Simulation summary

At the r2SCAN meta-GGA level, an O atom (bonded to 1 In and 2 Zn; 3.52 Å from the defect) at interstitial H (charge -1; as a hydroxyl; nearest metals Zn at 2.4 Å, Zn at 2.5 Å, Zn at 2.7 Å, In at 3.2 Å and Ga at 3.3 Å) in InGaZnO<sub>4</sub> (amorphous, low density, 5.53 g/cm³) (remark: not checked against measurements; a learned potential made the glass; it may ionize in a larger cell; metals trap two of the electrons, and in HSE06 such forms are almost never as stable as charge +1; includes a lasting rearrangement of the glass; without the cell's charged background, about 0.2 eV higher per unit of positive charge; with the core hole its sign may differ) shows a ΔE<sub>B</sub>(O 1s, initial state) with respect to the pristine-film O average of -0.33 eV and an initial-state contribution to the O 1s binding energy shift, referenced to the same atom with no defect present of -0.20 eV.